## ScTi2AsO6 (R3)
DFT-HSE06 results
total magnetic moment per atom: 0.20 Bohr magnetons per atom

## Cd2HgS2Te (I-4m2)
DFT-r2SCAN results
hole effective mass (harmonic mean over directions): 0.185 m0

## ordered Cs0.5Rb0.5LaO2 (P-6m2), uniaxially strained by -3% along [1-100], zero transverse strain
DFT-PBEsol results
remark: doubtful
hole effective mass (harmonic mean over directions): 1.472 m0

## Hf4GaSe8 (F-43m), fixed Hf4GaS8 cell
HSE12 results
calculated energy band gap: 0.00 eV

## Tl3WO3F3 (R3)
AM05 results
effective mass of electrons: 0.80 m0

## ordered InAs0.4Sb0.6 (Immm)
GAM results
remark: doubtful: it includes the strain energy of another functional's geometry
formation enthalpy: 0.30 eV per atom

## TaRhCoZn (F-43m), (110) in-plane biaxial strain of +2.4%
WC results
remark: doubtful: the smearing may have much effect on the result
spin polarization near the Fermi level: 4.17 %
maximum local spin moment: 0.110 Bohr magnetons

## MgTiS3 (C2/c)
DFT-r2SCAN results
remark: doubtful
hole effective mass (harmonic mean over directions): 1.875 m0

## GaSeBr7 (Pc), +1% uniaxial strain along [100]
r2SCAN+D3(BJ) results
calculated energy band gap: 2.41 eV

## Ta2TiSiC4 (P3m1), -1% biaxial strain in the (10-10) plane
N12 results
density of states N(E) averaged over approximately E_F ± 0.2 eV: 0.451 states/eV per atom
E(ε) − E(0): 2.254 meV atom⁻¹
average in-plane stress (tensile positive): -2.935 GPa

## CaY2Au2AgIn3 (Imm2)
BEEF-vdW results
remark: doubtful: it includes the strain energy of another functional's geometry
formation enthalpy: -0.58 eV per atom

## Bi2Ge3O9 (P63/m), (0001) in-plane biaxial strain of +1%
DFT-PBEsol results
E(ε) − E(0): 0.694 meV atom⁻¹
average in-plane stress (tensile positive): 0.992 GPa